Calculated properties

| Formula | System | Theory | Remark | Result |
|---|---|---|---|---|
| pristine (100) surface of TiN | (ethylcyclopentadienyl)(pyrrolyl)ruthenium adsorbed on a full inhibitor layer of aniline (bound by aniline → C6H6N* + ½ H2; 4.5 per nm²), less one molecule per cell,, 1.78 nm² cell, gas at 10 Pa | transition-state theory on rev-vdW-DF2//r2SCAN+rVV10 | not checked against measurements; with estimated vibrations | log10 of the equilibrium site occupancy (fraction of sites) by the intact molecule at 250 °C, neglecting reactions -9.8 |
| (101) surface of α-cristobalite SiO2 at a coverage of 4.9 NH2 nm⁻² | (cyclopentadienyl)tris(dimethylamido)hafnium adsorbed, 1.63 nm² cell, gas at 10 Pa | transition-state theory on HSE06-D3(BJ)//r2SCAN+rVV10 | not checked against measurements; the slab has a lower form; the surface is metastable, as it has a lower form | log10 of the equilibrium site occupancy (fraction of sites) by the intact molecule at 250 °C, neglecting reactions -6.7 |
| a-Al2O3 slab with 7.2 surface OH per nm² | MoO2Cl2 adsorbed on a full inhibitor layer of (dimethylamino)dimethyl(octyl)silane (bound by SiMe2(nOct)(NMe2) + H* → SiC10H23* + C2H7N; 2.7 per nm²), less one molecule per cell,, 1.11 nm² cell, gas at 10 Pa | transition-state theory on ωB97M-V//r2SCAN+rVV10 | not checked against measurements; it binds more strongly between the inhibitors; one patch of a glass that a learned potential made; rates may be too high at low temperature; the slab has a lower form; with estimated vibrations | log10 of the equilibrium site occupancy (fraction of sites) by the intact molecule at 400 °C, neglecting reactions -9.3 |
| amorphous TiO2 with 4.1 OH per nm² | Mo(C6H6)2 adsorbed, 1.46 nm² cell, gas at 10 Pa | transition-state theory on rev-vdW-DF2//r2SCAN+rVV10 | not checked against measurements; a structure isn't fully relaxed; an electron probably moves on adsorption; one patch of a glass that a learned potential made; the adsorbed molecule is an ion | log10 of the equilibrium site occupancy (fraction of sites) by the intact molecule at 250 °C, neglecting reactions -2.2 |
| clean W(110) | tetrakis(dimethylamido)hafnium adsorbed on a full inhibitor layer of FC6H4NH2 (bound by FC6H4NH2 → C6H5NF* + ½ H2; 2.7 per nm²), 1.48 nm² cell, gas at 10 Pa | transition-state theory on rev-vdW-DF2//r2SCAN+rVV10 | not checked against measurements; with estimated vibrations | log10 of the equilibrium site occupancy (fraction of sites) by the intact molecule at 250 °C, neglecting reactions -7.9 |
| β-Si3N4(0001) with 6.0 Cl and 6.0 NH per nm² | bis(ethylcyclopentadienyl)ruthenium adsorbed, 1.50 nm² cell, gas at 10 Pa | transition-state theory on r2SCAN+rVV10 | not checked against measurements | log10 of the equilibrium site occupancy (fraction of sites) by the intact molecule at 250 °C, neglecting reactions -8.6 |
| a-HfO2 slab with 6.7 surface OH per nm² | tetrakis(dimethylamido)hafnium adsorbed on a full inhibitor layer of FC6H4NH2 (bound by FC6H4NH2 + OH* → C6H5NF* + H2O; 3.3 per nm²), 1.19 nm² cell, gas at 10 Pa | transition-state theory on rev-vdW-DF2//r2SCAN+rVV10 | not checked against measurements; one patch of a glass that a learned potential made; with estimated vibrations | log10 of the equilibrium site occupancy (fraction of sites) by the intact molecule at 250 °C, neglecting reactions -8.9 |
| OH-terminated wurtzite ZnO(0001) with a bridging hydroxyl density of 5.6 nm⁻² | MoCl5 adsorbed on a full inhibitor layer of aniline (bound by aniline + OH* → C6H6N* + H2O; 4.9 per nm²), less one molecule per cell,, 1.44 nm² cell, gas at 10 Pa | transition-state theory on r2SCAN+rVV10 | not checked against measurements; the adsorbed precursor is ionized, so this holds only at about one per cell; the polar slab has an unscreened field; with estimated vibrations | log10 of the equilibrium site occupancy (fraction of sites) by the intact molecule at 400 °C, neglecting reactions -6.3 |
| clean Ru(0001) | bis(cyclopentadienyl)dimethylhafnium adsorbed on a full inhibitor layer of bis(dimethylamino)dimethylsilane (bound by SiMe2(NMe2)2 → SiC6H17N2* + ½ H2; 1.9 per nm²), less one molecule per cell,, 1.57 nm² cell, gas at 10 Pa | transition-state theory on optB88-vdW//r2SCAN+rVV10 | not checked against measurements; with estimated vibrations | log10 of the equilibrium site occupancy (fraction of sites) by the intact molecule at 250 °C, neglecting reactions -2.6 |
| amorphous WO3 with 4.1 OH per nm² (a model of tungsten's native oxide), carrying the product of MoO2(acac)2 → MoO2(acac)* + acac* | H2 adsorbed, 1.46 nm² cell, gas at 10 Pa | transition-state theory on HSE06-D3(BJ)//r2SCAN+rVV10 | not checked against measurements; one patch of a glass that a learned potential made; the precursor's own reaction is doubtful | log10 of the equilibrium site occupancy (fraction of sites) by the intact molecule at 250 °C, neglecting reactions -7.4 |
| H-covered Co(0001) (1 ML, fcc sites) | MoO2Cl2 adsorbed, 0.84 nm² cell, gas at 10 Pa | transition-state theory on optB88-vdW//r2SCAN+rVV10 | not checked against measurements; another reaction may be faster | log10 of the equilibrium site occupancy (fraction of sites) by the intact molecule at 250 °C, neglecting reactions -8.1 |
| hydroxylated hexagonal La2O3(0001), with 10.0 OH per nm² | MoO2Cl2 adsorbed on a full inhibitor layer of butanethiol (bound by BuSH + OH* → C4H9S* + H2O; 5.8 per nm²), less one molecule per cell,, 1.20 nm² cell, gas at 10 Pa | transition-state theory on r2SCAN+rVV10 | not checked against measurements; the slab has a lower form; the surface has many forms, and lower ones may exist; with estimated vibrations | log10 of the equilibrium site occupancy (fraction of sites) by the intact molecule at 400 °C, neglecting reactions -9.5 |
| GaN(0001) with 3/4 ML OH and 1/4 ML H2O on the top-layer Ga atoms | MoCl5 adsorbed, 1.05 nm² cell, gas at 10 Pa | transition-state theory on r2SCAN+rVV10 | not checked against measurements; a lower, reacted state exists; includes a surface proton's move; the polar slab has an unscreened field; the slab has a lower form | log10 of the equilibrium site occupancy (fraction of sites) by the intact molecule at 250 °C, neglecting reactions 0.0 |
| clean Cu(111) | HfCl4 adsorbed on a full inhibitor layer of 1-hexene (bound by BuCHCH2 → C6H11* + ½ H2; 2.7 per nm²), less one molecule per cell,, 1.48 nm² cell, gas at 10 Pa | transition-state theory on r2SCAN+rVV10 | not checked against measurements; the inhibitors move aside, over an unknown barrier; with estimated vibrations | log10 of the equilibrium site occupancy (fraction of sites) by the intact molecule at 250 °C, neglecting reactions 0.0 |
| Cl/Si(100)-(2×1) at one Cl per dimer atom | MoOCl4 adsorbed, 1.18 nm² cell, gas at 10 Pa | transition-state theory on optB88-vdW//r2SCAN+rVV10 | not checked against measurements | log10 of the equilibrium site occupancy (fraction of sites) by the intact molecule at 250 °C, neglecting reactions -7.9 |
| bare C54-TiSi2(001) | H2O adsorbed on a full inhibitor layer of butanethiol (bound by BuSH → C4H9S* + H*; 5.1 per nm²), 1.57 nm² cell, gas at 10 Pa | transition-state theory on r2SCAN+rVV10 | this method missed its lab check on layers' densities and losses; the slab has a lower form | log10 of the equilibrium site occupancy (fraction of sites) by the intact molecule at 250 °C, neglecting reactions -9.1 |